## ScNbO4 (scandium niobate) (space group Cmmm), uniaxial strain ∥ [100]: +1.5%
MACE-MPA-0 (machine-learned potential) results
ΔE vs. the undeformed cell: 3.312 meV/atom
uniaxial stress (tension positive): 5.743 GPa